First-principles data

According to HISS, rhombohedral HfTaTi3Ir (R3m) has a density of states within about 0.4 eV of the Fermi level of 0.634 states/eV per atom and an energy of mixing from Ta2Ti3Ir and Hf2Ti3Ir in the R-3m structure of -3.005 meV/atom.
According to r²SCAN, trigonal Ga5Sb3N6As2 (P3m1) (remark: doubtful: this method may have relaxed the cell to another structure than the given one) has a density of states within about 0.4 eV of the Fermi level of 0.206 states/eV per atom.
According to r2SCAN+rVV10, tetragonal Pb2NiN2 (I4/mmm) (cell parameters taken from Ca2NiN2) has a density of states within about 0.4 eV of the Fermi level of 0.753 states/eV per atom.
According to r²SCAN, tetragonal Ta8AlGaGe2 (P422) (+2.4% (001) biaxial strain, out-of-plane dimension fixed) has a density of states within about 0.4 eV of the Fermi level of 0.570 states/eV per atom, an energy relative to the unstrained cell of 27.95 meV/atom and a mean in-plane stress, positive in tension of 10.57 GPa.
According to optB88-vdW, AgAuAl2 (P4mm) has a density of states within about 0.4 eV of the Fermi level of 0.271 states/eV per atom.
At the SOGGA11 level, orthorhombic Zr4W4Al3Ga (Amm2) shows a density of states within about 0.4 eV of the Fermi level of 0.548 states/eV per atom.
At the PBEsol level, monoclinic CoInO4 (P21/c) (cell parameters taken from IrInO4) shows a density of states within about 0.4 eV of the Fermi level of 0.537 states/eV per atom, a spin polarisation near the Fermi level of -71.13 % and a largest spin moment on one atom of 1.048 μB.
At the r2SCAN+SOC level, Ca4LaYSe6 (C2/m) shows a density of states within about 0.4 eV of the Fermi level of 0.265 states/eV per atom.
According to PBEsol, monoclinic Zr6ScGa2O3 (C2/m) has a density of states within about 0.4 eV of the Fermi level of 0.718 states/eV per atom, a shear modulus (Hill average) of 48.72 GPa, a Young's modulus (Hill average) of 129.0 GPa, a Poisson's ratio (Hill average) of 0.324, a longitudinal speed of sound in a polycrystal of 5.305 km/s and a transverse speed of sound in a polycrystal of 2.708 km/s.
At the r²SCAN level, tetragonal RuAl5 (I4/mcm) shows a density of states within about 0.4 eV of the Fermi level of 0.419 states/eV per atom.
At the r2SCAN+SOC level, hexagonal ZrPt6Si4 (P-6m2) shows a density of states within about 0.4 eV of the Fermi level of 0.315 states/eV per atom.
According to r2SCAN+rVV10, tetragonal V3Se2 (I4/mmm) has a density of states within about 0.4 eV of the Fermi level of 0.751 states/eV per atom and a highest zone-centre vibration of the computed cell of 369.7 cm⁻¹.
According to LDA, tetragonal Zr2CoAl8 (P4/mmm) has a density of states within about 0.4 eV of the Fermi level of 0.365 states/eV per atom.
At the PBEsol level, monoclinic FePtNi10 (C2/m) (-1.6% strain applied along the [010] axis) shows a density of states within about 0.4 eV of the Fermi level of 1.267 states/eV per atom, a spin polarisation near the Fermi level of -57.25 %, a largest spin moment on one atom of 2.921 μB, an energy relative to the unstrained cell of 1.478 meV/atom and a uniaxial stress, positive in tension of -2.656 GPa.
At the r²SCAN level, trigonal Ti3Al3Si2C4 (P-3m1) shows a density of states within about 0.4 eV of the Fermi level of 0.241 states/eV per atom.
According to HISS, tetragonal Sr3Ga2Se6 (I4/mmm) has a density of states within about 0.4 eV of the Fermi level of 0.134 states/eV per atom.
At the r²SCAN level, tetragonal LaEu3Fe4C4 (I4mm) shows a density of states within about 0.4 eV of the Fermi level of 1.368 states/eV per atom, a spin polarisation near the Fermi level of 35.61 % and a largest spin moment on one atom of 6.908 μB.
According to rMS-RPBEl, Sc2SeS (R3m) has a density of states within about 0.4 eV of the Fermi level of 0.319 states/eV per atom.
According to PBEsol, orthorhombic ScAgGa (Cmcm) has a density of states within about 0.4 eV of the Fermi level of 0.674 states/eV per atom.
According to PBEsol, Mg6IrRh2Cu3 (C2/m) has a density of states within about 0.4 eV of the Fermi level of 0.337 states/eV per atom.
At the HSE06 level, monoclinic Cu10InSn (C2/m) (-2.4% (010) biaxial strain, out-of-plane dimension fixed) (remark: doubtful) shows a density of states within about 0.4 eV of the Fermi level of 0.210 states/eV per atom.
According to BLYP, orthorhombic HfV2Pd2 (Cmcm) has a density of states within about 0.4 eV of the Fermi level of 0.938 states/eV per atom.
At the GFN1-xTB (tight binding) level, monoclinic SnGe6C (Pm) shows a density of states within about 0.4 eV of the Fermi level of 0.148 states/eV per atom and a highest zone-centre vibration of the computed cell of 489.2 cm⁻¹.
At the HSE06 level, hexagonal Ti3FeIrGa3 (P-6) shows a density of states within about 0.4 eV of the Fermi level of 0.412 states/eV per atom, a shear modulus (Hill average) of 82.28 GPa, a Young's modulus (Hill average) of 210.9 GPa, a highest zone-centre vibration of the computed cell of 312.6 cm⁻¹, an energy of mixing from Ti3Ir2Ga3 and Ti3Fe2Ga3 in the P-62m structure of -24.17 meV/atom and a Poisson's ratio (Hill average) of 0.282.
At the r²SCAN level, MgLaY (I4mm) (+1.12% shear strain between [110] and [001]) shows a density of states within about 0.4 eV of the Fermi level of 1.150 states/eV per atom, an energy relative to the unstrained cell of 0.414 meV/atom and a shear stress of 0.383 GPa.
According to r²SCAN, trigonal InGa5N3As3 (P3m1) has a density of states within about 0.4 eV of the Fermi level of 0.127 states/eV per atom.
According to rev-vdW-DF2, Ti6C5 (C2/m) has a density of states within about 0.4 eV of the Fermi level of 0.314 states/eV per atom.
At the HISS level, In3Se2 (C2/m) shows a density of states within about 0.4 eV of the Fermi level of 0.172 states/eV per atom.
At the optPBE-vdW level, trigonal CrZrAs2 (P-3m1) shows a density of states within about 0.4 eV of the Fermi level of 0.516 states/eV per atom and a largest spin moment on one atom of 2.767 μB.
At the WC level, tetragonal Ba2CaGaO (P4/mmm) shows a density of states within about 0.4 eV of the Fermi level of 0.528 states/eV per atom and a highest zone-centre vibration of the computed cell of 420.1 cm⁻¹.
At the optB88-vdW level, orthorhombic CaMnAgGe2 (F222) shows a density of states within about 0.4 eV of the Fermi level of 0.481 states/eV per atom, a spin polarisation near the Fermi level of -13.83 % and a largest spin moment on one atom of 3.489 μB.
According to r2SCAN+SOC, orthorhombic YHfTiIr2 (F222) has a density of states within about 0.4 eV of the Fermi level of 0.782 states/eV per atom and an energy of mixing from YTi2Ir2 and YHf2Ir2 in the I4/mmm structure of 22.22 meV/atom.